FeS6F2 [#2], FM ordering by rev-vdW-DF2 => formation enthalpy -0.61 eV/atom
Cd4HgZnSe6 [#156] by PET-OMAD-S (machine-learned potential) => Voigt–Reuss–Hill shear modulus 15.19 GPa, VRH Young's modulus 41.55 GPa, elastic constant C11 71.02 GPa, elastic constant C12 43.37 GPa, elastic constant C13 38.53 GPa, elastic constant C33 88.02 GPa